We ran r²SCAN ΔSCF on r²SCAN+rVV10 geometries on a Si atom (in ClHSi; bonded to H and Cl, and to 2 O of the surface) of the adsorbed product of the step O-H* + O-SiHCl2* → (O)2SiHCl* + HCl (earlier: SiHCl3 binds at O-H and loses Cl as HCl) on hydroxylated α-Al$_2$O$_3$(0001) (15.3 bridging OH/nm²) (surface coverage 0.73 nm⁻²) (remark: not checked against measurements; the product may have lower forms) and found that its Si 2p3/2 binding energy shift vs. gaseous SiHCl$_3$ (reference Si bonded to H and 3 Cl) is -3.47 eV, its initial-state part of the Si 2p3/2 shift (relative to Si bonded to H and 3 Cl in gaseous SiHCl3) is -2.73 eV and its final-state (screening) part of the Si 2p3/2 shift (relative to Si bonded to H and 3 Cl in gaseous SiHCl3) is -0.74 eV.

When an extra Ge atom in amorphous SiO2 (charge 0, mean over cells) is calculated with r2SCAN meta-GGA (remark: a learned potential made the glass), the Bader charge of Ge at the highest-energy point of the migration path is 0.54 e, the total spin moment at the transition state (TS) of the hop is 0 μ_B, the nearest-neighbour distance of Ge at the migration saddle point is 2.15 angstrom and the deformation energy of the glass at the diffusion transition state is 4.28 eV.

When a single gas-phase pair of neutral I and Tl atoms (pair energy minus the sum of the isolated-atom energies, lowest state found) is calculated with scalar-relativistic MP2 (remark: not checked against measurements; lacks spin-orbit coupling, which matters here), the interaction energy ΔE$_{int}$ at 2 Å is 3.545 eV, the interaction energy ΔE$_{int}$ at 2.2 Å is -0.573 eV and the interaction energy ΔE$_{int}$ at 2.4 Å is -2.519 eV.

We ran HSE06 on r²SCAN geometries on an O atom (bonded to 1 In and 3 Zn at 1.98 to 2.12 Å) in amorphous In-Ga-Zn oxide (In:Ga:Zn = 2:1:1) (defect-free, quenched sample 6) (remark: such values missed their lab check; a learned potential made the glass) and found that its C_Q (e²qQ/h) of ¹⁷O is -1.98 MHz.

When (dimethylamino)trimethylsilane adsorbed on bare TiC(100) surface (in-plane cell area 1.21 nm², pressure of the gas 10 Pa) is calculated with transition-state theory on rev-vdW-DF2//r²SCAN+rVV10 (remark: not checked against measurements), the log₁₀ of the equilibrium fractional surface coverage of the undissociated molecule at 250 °C, reactions excluded is -6.6.

We ran transition-state theory on rev-vdW-DF2//r²SCAN+rVV10 on the reaction Mo(PhEt)2 → Mo(PhEt)* + PhEt* (Mo(PhEt)2 = bis(ethylbenzene)molybdenum) at a full inhibitor layer of butanal (bound by butanal → C4H7O* + ½ H2; 5.9 per nm²) on bare Mo(110) (1.54 nm² cell, gas at 10 Pa) (remark: not checked against measurements; a surface atom is drawn up, over an unknown barrier; from a constrained structure, not a true saddle; with estimated vibrations) and found that its common logarithm of the forward reaction rate coefficient (per second, from the adsorbed state) at 250 °C is -69.7.

We ran r²SCAN ΔSCF on r²SCAN+rVV10 geometries on a Cl atom (in ClSi; bonded to Si) of the adsorbed product of the step SiH2Cl2 → SiH2Cl* + Cl* on bare W(110) (coverage 0.88 per nm²) (remark: not checked against measurements; the product may have lower forms) and found that its chemical shift of the chlorine 2p3/2 binding energy relative to chlorine bonded to silicon in SiH$_2$Cl$_2$ vapour, corrected by adding the work function of the adsorbate-free surface is -2.11 eV, its ΔBE_initial(Cl 2p3/2) vs. Cl bonded to Si in SiH$_2$Cl$_2$(g), with Φ of the adsorbate-free surface added is 0.30 eV and its Cl 2p3/2 BE shift due to final-state effects, referenced to Cl bound to Si in SiH$_2$Cl$_2$ vapor (WF of the adsorbate-free surface added to the BE) is -2.41 eV.

When a rearranged form of bare monoclinic HfO2(001), after replacing 11.4 O per nm² by S (in-plane supercell area: 1.05 nm2) is calculated with r²SCAN+rVV10 (remark: a rebuilt layer, which a real surface needn't reach), the vacuum potential energy step change from the unmodified surface, relative to the deep-slab potential is 0.39 eV.

When the product complex of the gas-phase ligand exchange MoCl4 + Al(CH3)3 → Mo(CH3)Cl3 + Al(CH3)2Cl (triplet) is calculated with ωB97X-D3(BJ), the Mo–Cl distance (bond broken in the reaction) is 2.54 angstrom, the Mayer bond order of the reaction's scissile Mo–Cl bond is 0.54, the Al–C distance (bond broken in the reaction) is 4.07 angstrom, the Mayer bond order of the reaction's scissile Al–C bond is 0.00, the r(Mo–C) for the bond made in the reaction is 2.06 angstrom and the molybdenum-carbon bond order from Mayer analysis for the bond that the reaction forms is 1.18.

When the 180° domain wall on (010) in polar orthorhombic (Pca21) ZrO$_2$ (with the tetragonal pattern reversed and the polar layers in register, which is locally Pbca, strained across the polar axis by 0% along a and -3% along b) is calculated with r2SCAN meta-GGA (remark: not checked against measurements), the ΔP$_{wall}$, oxygen crossing the cation plane is 129.9 μC/cm2.

When H$_3$PO$_4$ attack on a SiF$_3$-OSiH$_3$ cluster representing SiO$_2$ with Si–O bond rupture in aqueous medium (3 added explicit waters, c(etchant) = 1 mol/L, along the associative path) is calculated with ωB97M-V/C-PCM//B3LYP-D4 (remark: this method missed its lab check), the ΔG$_{RC}$ relative to isolated reactants (T = 25 °C) is 24.6 kJ mol⁻¹, the free-energy difference at 25 °C (first intermediate, an adduct, minus separated reactants) is 26.9 kJ mol⁻¹, the ΔG of TS2 vs. separated reactants (Si–O formation, 25 °C) is 25.3 kJ mol⁻¹, the ΔG(IM2) relative to isolated reactants (adduct, T = 25 °C) is 14.1 kJ mol⁻¹, the ΔG(INT3, adduct) vs. separated reactants at 25 °C is 24.5 kJ mol⁻¹ and the G$_{TS4}$ − ΣG(isolated reactants) at 25 °C (cleavage of the Si–O bond and transfer of H) is 56.8 kJ mol⁻¹.

We ran r²SCAN+rVV10 on a 3-atom Ti cluster on Ru(0001), with a full layer of H in fcc hollows (lowest form found, including any reaction with the surface) (remark: this method missed its lab check; it reacts with the surface, and a lower structure may well be missing) and found that its energy gain per atom on clustering of isolated adatoms (positive if clustering is favourable) is 0.53 eV, its energy per atom relative to the bulk metal is -0.58 eV and its E$_b$ = (E$_{slab}$ + n E$_{atom}$ − E$_{cluster}$/slab)/n is 5.46 eV.

We ran HSE06 ΔSCF on r²SCAN+rVV10 geometries on an O atom (in C13H17HfO4; bonded to C and Hf; accepting an H bond from O) of the adsorbed product of the step O-Hf(MeCp)2(OMe)* + O3 → O-Hf(MeCp)(OMe)(MeCpO3)* (earlier: Hf(MeCp)2Me(OMe) binds at O-H and loses Me as CH4) on OH-terminated α-cristobalite SiO$_2$(101) bearing 4.9 single Si–OH groups per square nanometer (surface coverage 0.61 nm⁻²) (remark: its lab check passed, but had no case like this; the product may have lower forms) and found that its binding energy E$_b$ of the oxygen 1s level with respect to the vacuum level of the surface without adsorbates (calibrated to one measured line) is 537.41 eV and its E$_B$(O 1s) − E$_B$(substrate O 1s) is -0.54 eV.

When the gas-phase ion-pair formation e⁻ + PbF2 → PbF⁺ + F⁻ + e⁻ is calculated with PBE0-D3(BJ)//ωB97X-D3(BJ) (remark: not checked against measurements), the reaction threshold energy from thermochemistry at 0 K is 8.67 eV.

When the reaction H2* → 2 H* on Al-terminated Al3Ta(110) is calculated with rev-vdW-DF2 (remark: this method missed its lab check), the activation energy from the adsorbed reactant is 1.00 eV and the E$_{TS}$ − E(gas-phase reactant) is 0.94 eV.

When an isolated pair of neutral F and Ir atoms (lowest electronic state found, relative to the separate atoms) is calculated with scalar-relativistic PBE0 (remark: not checked against measurements), the interaction energy ΔE$_{int}$ at 0.2 Å is 10768.5 eV, the interaction energy ΔE$_{int}$ at 0.25 Å is 6639.2 eV, the interaction energy ΔE$_{int}$ at 0.3 Å is 4273.2 eV, the interaction energy ΔE$_{int}$ at 0.35 Å is 2845.7 eV, the interaction energy ΔE$_{int}$ at 0.4 Å is 1970.5 eV and the interaction energy ΔE$_{int}$ at 0.45 Å is 1406.5 eV.

We ran rev-vdW-DF2 on CH$_3$NH$_2$* → CH$_3$* + NH$_2$* on the Mo/N-terminated β-Mo$_2$N(001) surface (remark: not checked against measurements) and found that its energy of reaction with all species adsorbed separately is -0.43 eV.

We ran scalar-relativistic Hartree-Fock on a single gas-phase pair of neutral Cl and La atoms (pair energy minus the sum of the isolated-atom energies, lowest state found) (remark: not checked against measurements) and found that its interaction energy ΔE$_{int}$ at 0.6 Å is 957.7 eV, its interaction energy ΔE$_{int}$ at 0.7 Å is 580.7 eV, its interaction energy ΔE$_{int}$ at 0.8 Å is 378.7 eV, its interaction energy ΔE$_{int}$ at 0.9 Å is 257.4 eV, its interaction energy ΔE$_{int}$ at 1 Å is 177.4 eV and its interaction energy ΔE$_{int}$ at 1.1 Å is 122.1 eV.

When W-segregated Mo(110)/Ti(0001) coincidence interface (1 solute per 1.05 nm², 15:14 surface unit cell match, twist angle 0.4°, Ti strain 1.4% and -0.6%) is calculated with r2SCAN meta-GGA (remark: not checked against measurements; an idealized interface, with no sites tried inside the Ti; the partner has distorted; a lower, rearranged form isn't counted), the ΔE$_{seg}$ for the most stable segregation site, bulk Mo substitutional reference (negative = attractive) is -0.49 eV.

When perovskite SrTiO3 with 1 Zr for Ti in 4 formula units ((110) film clamped to the lattice of SrRuO3, space group P1, pseudocubic axes a ≤ b) is calculated with DFT-LDA (remark: not checked against measurements; for one orientation of the dopants; omits the quantum motion that keeps real SrTiO3 non-polar; includes local shifts around the defects), the site-averaged Ti polar displacement δ$_a$ is 0.045 angstrom, the b component of the average Ti polar displacement is 0.039 angstrom and the mean Ti polar displacement along the c axis is 0.038 angstrom.

When the gas-phase reaction PbF2 → PbF + F is calculated with CCSD(T)//PBE0-D3(BJ) (remark: spin-orbit coupling is treated only roughly), the bond dissociation enthalpy, ΔH_298 is 426.8 kJ mol⁻¹.

We ran PBEsol with a finer k-mesh on r²SCAN+rVV10 geometries on a short-circuited NiSi$_2$(111)/AlN(0001)/NiSi$_2$(111) capacitor with a wurtzite film and Si-terminated electrodes (ferroelectric thickness 8 cation layers, mismatch strain applied to fluorite-phase NiSi$_2$, abrupt junctions, one domain) (remark: the same calculation in r2SCAN+rVV10 missed its lab check; the electrode is strained by up to 5.8%; an electrode reconstructed; includes any change in the interface's bonding) and found that its Φ$_n$(P away from electrode) − Φ$_n$(P toward electrode) is -0.86 eV.

When [Sn(C$_5$H$_7$O$_2$)(H$_2$O)$_2$]⁺(aq) (distorted seesaw, singlet, ligand bound by 2 carbonyl O; ligand, in any protonation state: acetylacetonate) is calculated with B3LYP-D4/C-PCM with no outer waters, the shortest bond length from Sn to the ligand's carbonyl O is 2.163 Å, the longest bond length from Sn to the ligand's carbonyl O is 2.168 Å and the Sn–OH₂ distance is 2.532 angstrom.

We ran DFT (PBEsol) on interstitial H at the 1/2⟨110⟩ 60° dislocation in Al (Fm-3m) (Burgers vector 1/2⟨110⟩, line along ⟨110⟩, glide plane (111), one defect per 8.5 Å of line) and found that its nearest-neighbor distance of H in the bulk is 1.86 angstrom and its Löwdin charge of H in the bulk is -0.10 e.

We ran B2GP-PLYP-D3(BJ)//ωB97X-D3(BJ) on H atom loss from gaseous CoH(CO)$_2$ to form Co(CO)$_2$ (remark: not checked against measurements; the double hybrid and the other functionals disagree; spin-contaminated) and found that its BDE(0 K) is 1.24 eV.

We ran CCSD(T) with measured sublimation enthalpies and rev-vdW-DF2's formation energy of the solid on the reaction 2 Ir(Me-amd)(CO)2(g) + 11 AlH3(N(CH3)3)(g) → Ir2Al9(s) + 2 AlH2(Me-amd)(g) + 11 N(CH3)3(g) + 4 CO(g) + 29/2 H2(g) (Me-amd: N,N'-dimethylacetamidinate) and found that its reaction enthalpy ΔH at T = 298 K is -4.31 eV.

We ran HSE06 on r²SCAN+rVV10 geometries on Ce:HfO$_2$ (monoclinic P21/c, 12.5% cation substitution, dopants clustered on adjacent sites) (Hf$_{28}$Ce$_4$O$_{64}$ supercell, zero stress) (remark: not checked against measurements) and found that its calculated VBM–CBM gap (counting any defect levels) is 4.0 eV.

When the gas-phase dissociative electron attachment e⁻ + ZnMe(CF3) → Zn(CF3)⁻ + CH3 is calculated with B2GP-PLYP-D3(BJ)//ωB97X-D3(BJ) (remark: not checked against measurements), the reaction threshold energy from thermochemistry at 0 K is 1.36 eV.

We ran scalar-relativistic LDA on a single gas-phase pair of neutral Ti and As atoms (pair energy minus the sum of the isolated-atom energies, lowest state found) (remark: not checked against measurements) and found that its interaction energy ΔE$_{int}$ at 2 Å is -3.913 eV.

When the (331) facet of CoSi$_2$ (cobalt disilicide) (#225) (outer planes as cut: Co/Si/Si/Co at depths of 0.0/0.3/0.9/1.2 Å) is calculated with rev-vdW-DF2 (remark: not checked against measurements), the surface energy γ (at mid-range chemical potentials) is 2.4 J/m^2, the surface energy γ (Si-poor limit) is 2.4 J/m^2 and the surface energy γ (Si-rich limit) is 2.5 J/m^2.

We ran DFT (PBEsol) on the band of the bend of OH bonded to Si (mixed with the rock of CH3 bonded to N; one mode per cell) at the reacting site after the step O-H* + Hf(NEtMe)4 → O-Hf(NEtMe)3* + HNEtMe on fully passivated Si(100)-2×1 with one OH on each dimer atom along one side of the row and one H on each along the other (slab model with a cell area of 1.2 nm²) (remark: not checked against measurements; the product may have lower forms; rough, from few k-points) and found that its infrared intensity per cell, sum of the two in-plane polarizations is 12 km/mol.

We ran r²SCAN + Boltzmann transport with a constant relaxation time on Li$_2$SiZn (#194) (geometry optimized at the r²SCAN level) (remark: this method missed its lab check on Hall coefficients for a constant mean free path; so anisotropic that a polycrystal's value can lie far from the mean) and found that its ordinary low-field Hall coefficient R$_H$ for B ∥ a at 295 K (negative for electrons) is -24.5 ×10⁻¹⁰ m³/C, its low-field ordinary R$_H$ (295 K, H ∥ c) is 14.0 ×10⁻¹⁰ m³/C and its directionally averaged low-field Hall coefficient R$_0$ at T = 295 K is -11.7 ×10⁻¹⁰ m³/C.